First-principles data

## gaseous Mo(NH3)⁻, sextet, anion of: amminemolybdenum
r2SCAN-D4//ωB97X-D3(BJ) results
remark: the ion is at best metastable
electronic energy of the octet relative to the sextet: 0.21 eV

## gaseous Mo(PH3)⁻, sextet, anion of: (phosphine)molybdenum
ωB97M-V//ωB97X-D3(BJ) results
remark: the ion is at best metastable
electronic energy of the octet relative to the sextet: 0.50 eV